## Mg$_{2}$HfRh$_{4}$Ga intermetallic (P4/mmm, tetragonal)
r2SCAN meta-GGA results
modulus of rigidity: 85.7 GPa
modulus of elasticity in tension: 220 GPa
Poisson ratio: 0.29
theoretical density: 9.91 g cm⁻³
inverse volume compressibility: 171 GPa
universal anisotropy index A^U: 0.01